With r2SCAN+rVV10, we obtain for SrMgBiSb in P4/nmm a density of 5.97 g/cm³, an energy above competing phases of 28 meV/atom, a cohesive energy of 3.10 eV/atom and a states at Fermi level of 0.21 per eV per atom. Calculations on KAgMg2F6 in I-42m with DFT (r2SCAN) yield a density of 4.20 g/cm³ and a cohesive energy of 4.41 eV/atom. Calculations on KCs2Sb in F-43m with r2SCAN+rVV10 yield a density of 4.10 g/cm³, an energy above competing phases of 12 meV/atom and a cohesive energy of 1.89 eV/atom. With DFT (r2SCAN), we obtain for Al4Cu5Si in C2/m a density of 5.36 g/cm³, an energy above competing phases of 92 meV/atom, a cohesive energy of 3.97 eV/atom and a states at Fermi level of 0.21 per eV per atom. Calculations on Sn4Ca3Te7 in R-3m with r2SCAN+rVV10 yield a density of 5.47 g/cm³, an energy above competing phases of 47 meV/atom and a cohesive energy of 3.66 eV/atom. With DFT (r2SCAN), we obtain for Ti2Rh6B in Fm-3m a density of 10.00 g/cm³, an energy above competing phases of -62 meV/atom, a cohesive energy of 6.09 eV/atom and a states at Fermi level of 0.56 per eV per atom. With DFT-PBEsol, we obtain for RhNiNa2Ge2 in P-4m2 a density of 5.30 g/cm³ and a states at Fermi level of 0.61 per eV per atom. With DFT (r2SCAN), we obtain for B35 SnCo a density of 8.88 g/cm³ and a states at Fermi level of 0.37 per eV per atom.